4H-silicon carbide [P63mc, no. 186], native carbon interstitial neighboring a substitutional scandium impurity at the silicon site (C_i–Sc_Si), 4H polytype, charge -2, Cs symmetry, local vibrational mode: the 2nd highest of 3, mainly a stretch of Si-C by r²SCAN -> vibrational frequency in the harmonic approximation 1045 cm-1, harmonic wavenumber ν̃ with the defect's carbon-12 atom replaced by carbon-13 1029 cm-1, harmonic frequency with one ¹²C atom 1.38 Å from the defect's C replaced by ¹³C 1029 cm-1
bixbyite indium(III) oxide, zinc at an interstitial site (Zn_i), net charge +2 e by r²SCAN -> 2nd to 4th shortest Zn–In interatomic distance 2.66 Å, k_stretch(Zn–In) for the 2nd–4th closest In atoms to Zn 5.5 eV/Å²
beta-Ga2O3 [C2/m], vacancy of Ga next to interstitial H, in its lowest form at each charge by HSE06 (remark: not checked against measurements) -> lowest principal value of the elastic dipole tensor for q = -2, E_F = E_VBM (positive = expansive) -14.4 eV, intermediate principal component of the defect elastic dipole in charge state -2, Fermi energy at the valence-band maximum, positive for a defect that expands the host 3.9 eV, elastic dipole tensor, max. principal value (q = -2, E_F at VBM, > 0 for expansion) 9.5 eV
cubic germanium [Fd-3m, no. 227], uniaxial tension along [100] superimposed on a constant hydrostatic pressure of 8 GPa, other stress components relaxed, stress and strain relative to the hydrostatic state by r²SCAN -> ε_trans along [010] at ε_axial = +1% -0.3 %, ε_trans along [010] at ε_axial = +2.5% -0.8 %, ε_trans along [010] at ε_axial = +5% -1.5 %, ε_trans along [010] at ε_axial = +7.5% -2.1 %, ε_trans along [010] at ε_axial = +10% -2.7 %, ε_trans along [010] at ε_axial = +12.5% -3.2 %
cubic cerium dioxide [Fm-3m, no. 225], fluorite structure, uniaxial tension along [110], all other stress components relaxed by r²SCAN (remark: past the first instability in r2SCAN) -> strain energy at 30% tensile strain 317.6 meV/atom, strain energy at 32.5% tensile strain 353.2 meV/atom, strain energy at 35% tensile strain 388.3 meV/atom
elementary step HCN* + * → CN* + H* on C54-TiSi2(111) with Si termination by r2SCAN+rVV10//rev-vdW-DF2 (remark: the same calculation in rev-vdW-DF2 missed its lab check) -> forward activation barrier from the adsorbed reactant 1.47 eV, saddle-point energy with respect to the gaseous reactant -0.21 eV
Ru(0001) clean surface, reaction Cl* + SiH3* → SiH3Cl (ligand's removal by a reducing agent's fragment; following SiH3Cl → SiH3* + Cl*; the grafted Si is bonded to three Ru of the surface), 1.01 nm² slab cell by r2SCAN+rVV10 (remark: other bonds change too) -> q_B(reacting Si, TS) 1.43 e, q_B(reacting Cl, TS) -0.55 e
gaseous Ni(OH)(acac)⁻, doublet, anion of: (acetylacetonato)(hydroxo)nickel by ωB97X-D3(BJ) -> energy of zero-point vibrations 3.382 eV
baddeleyite-type hafnia, substitutional chromium impurity at the hafnium site (Cr_Hf), charge +2, spin 1, about C1 symmetry, nucleus: O with 3 Hf at 2.17 to 2.41 Å and 1 Cr at 2.18 Å, 2.18 Å from the atom with the most spin by PBEsol on HSE06 geometries (remark: a lower, rearranged state exists; not a gapped ground state in this method) -> ¹⁷O isotropic hyperfine coupling constant -2.41 MHz, anisotropic ¹⁷O hyperfine coupling constant b (A∥ = a + 2b) -5.49 MHz, e²qQ/h for ¹⁷O -1.90 MHz, local spin population from Voronoi analysis 0.071 electrons
cubic boron arsenide, substitutional phosphorus impurity at the arsenic site (P_As), charge q = 0, n_def = 1×10²⁰ cm⁻³ by r2SCAN + T-matrix and Boltzmann transport (remark: this method missed its lab check) -> mean phonon-defect scattering rate at 1.5 THz (mass perturbation only) 0.074 ns⁻¹, mean phonon-defect scattering rate at 2 THz (mass perturbation only) 0.23 ns⁻¹, mean phonon-defect scattering rate at 3 THz (mass perturbation only) 1.2 ns⁻¹, mean phonon-defect scattering rate at 4 THz (mass perturbation only) 4.5 ns⁻¹, mean phonon-defect scattering rate at 6 THz (mass perturbation only) 32 ns⁻¹, mean phonon-defect scattering rate at 8 THz (mass perturbation only) 50 ns⁻¹
coherently strained Ir on Pd(110), 3 ML film by r2SCAN+rVV10 (remark: the program warned about an electronic state; the slab's magnetism may be an artefact) -> electronic work function (EWF) 4.80 eV, nearest-neighbor distance from the first layer to substrate Pd 2.72 Å, first-layer Bader charge per atom 0.01 e, layer-resolved Hirshfeld spin moment per atom of the top layer, absolute value 0.02 μB, d-band center of the top layer relative to the Fermi level -2.18 eV
transition state of the gas-phase reaction Ru(C2H5)Cp(CO)2 + Si(NH2)4 → Ru(NHSi(NH2)3)Cp(CO)2 + C2H6, singlet path; second reactant: a molecular model of an amino group; surface modeled: silicon nitride by ωB97X-D3(BJ) (remark: another of the model's groups binds in the highest saddle, which may lie too low) -> d(Ru–C) of the breaking bond 2.33 Å, MBO(Ru–C) for the breaking bond 0.50, d(H–N) of the breaking bond 1.37 Å, MBO(H–N) for the breaking bond 0.28, Ru-N distance (forming bond) 2.16 Å, forming-bond Ru-N Mayer BO 0.39
alpha-Al2O3 [R-3c], Si on Al's site next to a vacancy of O, charge 0, spin 1/2, about C1 symmetry by PBEsol on HSE06 geometries (remark: this charge is never the stable one) -> N↑ − N↓ summed over all Al atoms 0.40 electrons, N↑ − N↓ summed over all O atoms 0.35 electrons, N↑ − N↓ summed over all Si atoms 0.26 electrons
aqueous [Ce(SO4)(OH)(H2O)6] complex, dodecahedral, doublet, ligand bound by 1 sulfuryl O; ligand, in any protonation state: sulfate by B3LYP-D4/C-PCM with no outer waters -> bond length from Ce to the ligand's sulfuryl O 2.481 Å, Ce–O(hydroxide) bond distance 2.234 Å, shortest Ce–O(aqua) bond length 2.620 Å, largest Ce–O_w bond distance 2.717 Å
gas-phase reaction GeH3Me → GeH2Me + H by a collision-limit estimate on CCSD(T)//PBE0-D3(BJ) (remark: not checked against measurements) -> log10 of the upper limit to the high-pressure-limit rate constant (s⁻¹) at 200 °C -22.2, log10 of the upper limit to the high-pressure-limit rate constant (s⁻¹) at 300 °C -15.3, log10 of the upper limit to the high-pressure-limit rate constant (s⁻¹) at 400 °C -10.5
Re at a Σ3(110) twist GB in bcc Mo, areal solute density 1/0.84 nm⁻² by r²SCAN (remark: not checked against measurements) -> surface segregation energy from a substitutional site in bulk Mo, solute left at its as-cleaved site (negative if bound) 0.00 eV
hexagonal Sn3Hf5 [P63/mcm, no. 193], r²SCAN geometry by LAK + Boltzmann transport with a constant mean free path (remark: the same calculation in r2SCAN missed its lab check) -> ordinary R_H at 295 K (H ∥ a, low-field limit, negative if electron-like) -2.29 ×10⁻¹⁰ m³/C, low-field ordinary Hall coefficient R_H at 295 K for B ∥ c 4.35 ×10⁻¹⁰ m³/C, low-field ordinary Hall constant at 295 K, averaged over field directions (positive if hole-like) -0.076 ×10⁻¹⁰ m³/C
180° domain wall parallel to (10-10) in Zn0.833Ca0.167O (wurtzite, P6_3mc), zigzag IDB*, single disorder realization, 216 sites by r2SCAN+rVV10 -> d_mean(Zn) inside a domain 1.977 Å, d_mean(Ca) inside a domain 2.225 Å, mean bond length of Zn at the wall 1.975 Å, mean bond length of Ca at the wall 2.247 Å
cubic silicon [Fd-3m, no. 227], tensile axis ∥ [211], all other σ_ij = 0 by RPBE -> Cauchy stress at 15% tensile strain 17.6 GPa, Cauchy stress at 17.5% tensile strain 18.7 GPa, Cauchy stress at 20% tensile strain 19.1 GPa, Cauchy stress at 22.5% tensile strain 18.8 GPa, Cauchy stress at 25% tensile strain 17.1 GPa
a Si dangling bond (backed by three Si) with added F near the interface of Al2O3 on Si(001), 0.6 Å into the Si from interface 2, the lower (001) face of Si against Al2O3 by r²SCAN (remark: one site in one model; the site was built around H, so may be tight; a lower structure may be missing; not checked against measurements) -> ΔE_rxn for passivation (ref. molecular F2, E_F at Si midgap, neg. = exothermic) -5.05 eV, energy of passivation by HF with elimination of 1/2 H2 (E_F midway between the Si VBM and CBM, negative if exothermic) -2.23 eV
Si vacancy on Ni/Si-terminated fluorite NiSi2(331), most stable termination, unreconstructed by RPBE + transition-state theory with r2SCAN vibrations (remark: the same calculation in r2SCAN missed its lab check on pure metals' adatoms; which defect holds an off-stoichiometry is unsure; this ideal face wouldn't be stable in equilibrium) -> log10 of the surface mass-transport diffusivity δD (cm³/s) at 100 °C across [-110], stoichiometric crystal -38.8, log10 of the surface mass-transport diffusivity δD (cm³/s) at 300 °C across [-110], stoichiometric crystal -27.8, log10 of the surface mass-transport diffusivity δD (cm³/s) at 400 °C across [-110], stoichiometric crystal -24.9
amorphous oxide with a metal composition of In:Ga:Zn = 1:3:2, 12 O atoms (those within 4 Å of the defect) at an O vacancy holding one H (charge +1; as H on metal; the missing O was bonded to 2 In, 1 Ga and 1 Zn; nearest metals Ga at 1.7 Å, In at 2.1 Å, In at 2.6 Å, Zn at 2.6 Å and Ga at 3.7 Å) by r²SCAN (remark: not checked against measurements; a learned potential made the glass; without the cell's charged background, about 0.2 eV higher per unit of positive charge) -> average initial-state O 1s BE shift vs. the same atoms in the defect-free cell 0.13 eV
amorphous phase of InGaZnO4 (3 K/ps quench), Zn atom (bonded to 5 O; to 4 O without the defect; 2.85 Å from the defect) at interstitial H (charge -1; as a hydroxyl; nearest metals Ga at 2.4 Å, Ga at 2.5 Å, Zn at 2.5 Å, Ga at 2.6 Å and In at 2.7 Å) by r²SCAN (remark: not checked against measurements; a learned potential made the glass; metals trap two of the electrons, and in HSE06 such forms are almost never as stable as charge +1; includes a lasting rearrangement of the glass; without the cell's charged background, about 0.2 eV higher per unit of positive charge; with the core hole its sign may differ) -> Zn 1s XPS binding energy shift (initial-state approximation) referenced to the mean of all Zn sites in the defect-free film -0.03 eV, Zn 1s binding energy shift in the initial-state approximation, relative to the same atom without the defect -0.01 eV
the reaction Rh(acac)2* → Rh(CH3C(O)CHC(CH2)O)(acac)* + H* on Rh(211), acac: acetylacetonate by rev-vdW-DF2 -> breaking C-H bond distance at the TS 1.45 Å, ν‡ (magnitude of the imaginary frequency, fixed slab) 782 cm-1, Q_ads^TS (Bader, net) -0.41 e, zero-point energy correction to the forward activation energy -0.10 eV